DFT results

Q: What does harmonic transition-state theory on r²SCAN+rVV10//rev-vdW-DF2 give for Ir(cyclo[CH2CHCHCHCHCH])(ethylcyclopentadienyl)* → Ir(ethylcyclopentadienyl)* + cyclo[CH2CHCHCHCHCH]* on the Ir(111) surface (remark: the same calculation in rev-vdW-DF2 missed its lab check on barriers; an adsorbate's ring lies on the surface, and has nearly left its metal)?
A: The log10 of the forward rate constant in s⁻¹ (200 °C) is 6.7, the log10 of the forward rate constant in s⁻¹ (300 °C) is 7.8 and the log10 of the forward rate constant in s⁻¹ (400 °C) is 8.6.

Task: estimate the harmonic transition-state theory on rev-vdW-DF2 result for the reaction Al(Me-amd)* → Al* + Me-amd* on Al-terminated Ni2Al3(10-11) (Me-amd: N,N'-dimethylacetamidinate) (remark: this method missed its lab check on barriers).
Answer: log10 of the forward rate constant in s⁻¹ (200 °C) 6.4, log10 of the forward rate constant in s⁻¹ (300 °C) 7.6, log10 of the forward rate constant in s⁻¹ (400 °C) 8.4 and log10 of the backward rate constant in s⁻¹ (300 °C, per site at unit coverages) 2.4

Task: estimate the harmonic transition-state theory on optB88-vdW//rev-vdW-DF2 result for the reaction AlH2(hfac)* → AlH2* + hfac* on Al/Cu-terminated θ-CuAl2(101) (hfac: hexafluoroacetylacetonate) (remark: the same calculation in rev-vdW-DF2 missed its lab check on barriers; the saddle has no imaginary mode on a rigid slab; the surface itself rearranges; the barrier may be too low, as DFT didn't follow the whole path; DFT didn't follow the whole path).
Answer: log10 of the forward rate constant in s⁻¹ (200 °C) -0.9, log10 of the forward rate constant in s⁻¹ (300 °C) 1.6, log10 of the forward rate constant in s⁻¹ (400 °C) 3.3 and log10 of the reaction probability per collision from the gas (300 °C) 0.0

Q: What does harmonic transition-state theory on rev-vdW-DF2 give for the reaction Ni(dmap)2* → Ni(CH3N(CH3)CH2C(CH3)O)(dmap)* + H* on Ni/Si-terminated NiSi(111) precovered with 2.6 N(CH3)2 per nm² (1.54 nm² cell, dmap: 1-dimethylamino-2-propoxide) (remark: this method missed its lab check on clean surfaces' barriers; the layer rearranges into a higher form than its reference, and a lower one may exist; a lower path, on which other bonds change too, may exist; may be too fast, as any rise to the separated fragments isn't counted)?
A: The log10 of the forward rate constant in s⁻¹ (200 °C) is -8.1, the log10 of the forward rate constant in s⁻¹ (300 °C) is -4.3 and the log10 of the forward rate constant in s⁻¹ (400 °C) is -1.7.